Computed values

CoMoGe (Pnma, orthorhombic), at 6 GPa | SCAN | D(E) averaged from about 0.4 eV below to about 0.4 eV above EF: 0.809 states/eV per atom
Sn₂NbS₂Se₄ (P3m1, trigonal), -1.2% biaxial strain in the (0001) plane | rev-vdW-DF2 | D(E) averaged from about 0.2 eV below to about 0.2 eV above EF: 0.508 states/eV per atom | energy relative to the unstrained structure: 3.389 meV/atom | avg. in-plane stress (+ = tension): -1.762 GPa
Cu2CdGeS2Te2 (P1) | PET-OMat-S (machine-learned potential) | Hill shear modulus: 20.71 GPa | Hill-averaged Young's modulus: 54.81 GPa | Γ-point frequency of the computational cell's topmost phonon branch: 307.0 cm-1 | ΔE vs. Fmm2 order: 13.23 meV/atom | νH: 0.324 | polycrystalline longitudinal elastic wave velocity vl: 3.864 km s⁻¹
TaSi₂ (Cmcm, orthorhombic) | LDA | D(E) averaged from about 0.2 eV below to about 0.2 eV above EF: 0.409 states/eV per atom
AgNb₄ (I4/m, tetragonal) | SevenNet-l3i5 (machine-learned potential) | cell volume per atom: 18.3 Å3/atom
MnUBa₂S₆ (Fm-3m, cubic), +0.5% uniaxial strain along [110] | r²SCAN | theoretical band gap: 0.47 eV
ZnMn₃Ca₄ (Pmm2, orthorhombic), at 3 GPa | PBEsol+DMFT | maximum dynamically screened moment of a d shell in the paramagnetic state: 3.706 μB | largest instantaneous d-shell magnetic moment: 3.773 μB
Al₄CuCoW₂ (R-3m, rhombohedral), on the lattice of Ti2CoCuAl4 | r²SCAN | average nearest-neighbor distance ⟨dNN⟩: 2.524 Å | average W-site bond length (14 nearest neighbors): 2.816 Å
CrZnSi₄O₁₀ (P4/ncc, tetragonal) | HISS | theoretical band gap: 5.44 eV
InYOTe₂ (P4/nmm, tetragonal), on the lattice of YInOSe2 | MACE-MPA-0 (machine-learned potential) | C44: 18.65 GPa | νH: 0.166 | polycrystalline longitudinal elastic wave velocity vl: 3.058 km s⁻¹ | isotropic aggregate VS: 1.936 km s⁻¹ | elastic Debye temperature θD: 226.4 K
AsOFCl₂ (P2₁/c, monoclinic) | N12-SX | theoretical lowest direct band-gap energy E_dir: 4.885 eV
Mn4N (Pm-3m), +1.6% uniaxial strain along [111] | mTASK | magnetization M: 2.58 μ_B/atom; vs lab value: unstrained Mn4N (Pm-3m): saturation moment per atom = 0.2 μB (0 K)
AlCu₂Co₂Rh (Imm2, orthorhombic) | r2SCAN+rVV10 (remark: doubtful: it includes the strain energy of another functional's geometry) | ΔEf: -0.01 eV/atom
BaSrCo4P8 (P4/mmm), +3% biaxial strain in the (001) plane | optB86b-vdW (remark: doubtful) | energy relative to the unstrained structure: 18.26 meV/atom
ordered MnAl₁.₅Ga₁.₅ (C222, orthorhombic) | PBEsol+DMFT | maximum dynamically screened moment of a d shell in the paramagnetic state: 1.813 μB | largest instantaneous d-shell magnetic moment: 2.488 μB
C₆H₁₄N₂ (P2₁/c, monoclinic), +2.25% biaxial strain in the (001) plane | r2SCAN+D3(BJ)-ATM | average electron effective mass: 1.38 mₑ
RhLiK₂F₆ (Fm-3m, cubic) | HSE06 | photon energy at which the absorption coefficient reaches 10 μm⁻¹: 7.598 eV | reflectance R at λ = 589 nm: 4.219 % | optical constant n at 589 nm: 1.517 | k (589 nm): 0.000 | optical constant n at 193 nm: 1.714 | k (193 nm): 0.000
AlNiMg₂ (P6₃/mmc, hexagonal), +0.75% uniaxial strain along [1-100] | PBEsol+DMFT | maximum dynamically screened moment of a d shell in the paramagnetic state: 0.028 μB | largest instantaneous d-shell magnetic moment: 0.901 μB | QP mass enhancement: 1.069
Ga2SeS (Cm) | r2SCAN+D3(BJ) | cell volume per atom: 23.2 Å3/atom
Sn₂ZnY (P4/nmm, tetragonal), +2.4% uniaxial strain along [100] | r²SCAN | length of lattice vector c: 9.816 Å | ρ: 6.922 g/cc | average nearest-neighbor distance ⟨dNN⟩: 2.957 Å | shortest Zn–neighbor distance in the first coordination shell: 2.781 Å | first-shell Zn bond distance (max.): 3.308 Å | mean transverse normal strain: -0.684 %
Ni3Au2AgSn2 (Amm2) | OFR2 (remark: doubtful: it includes the strain energy of another functional's geometry) | ΔEf: 0.04 eV/atom
Al₆MnGe₂ (P-62m, hexagonal), on the lattice of MnAl6Si2 | MACE-MPA-0 (machine-learned potential) | C44: 40.78 GPa | νH: 0.376 | polycrystalline longitudinal elastic wave velocity vl: 5.951 km s⁻¹ | isotropic aggregate VS: 2.650 km s⁻¹ | elastic Debye temperature θD: 361.2 K
Al₄La₃Ge₂ (C2/m, monoclinic) | PBEsol | D(E) averaged from about 0.2 eV below to about 0.2 eV above EF: 0.375 states/eV per atom | Hill shear modulus: 55.53 GPa | Hill-averaged Young's modulus: 133.2 GPa | νH: 0.200 | polycrystalline longitudinal elastic wave velocity vl: 5.293 km s⁻¹ | isotropic aggregate VS: 3.243 km s⁻¹
beta-SnS (Cmcm, orthorhombic), +1.6% uniaxial strain along [010], other dimensions held | HSE06 | photon energy at which the absorption coefficient reaches 10 μm⁻¹: 1.805 eV | reflectance R at λ = 589 nm: 45.91 % | optical constant n at 589 nm: 4.945 | k (589 nm): 1.109 | optical constant n at 193 nm: 1.421 | k (193 nm): 2.037; vs lab value: unstrained SnS (orthorhombic): refractive index = 3.6 (single crystal, infrared, extrapolated to zero wavelength, excluding lattice and free-carrier parts, infrared reflection)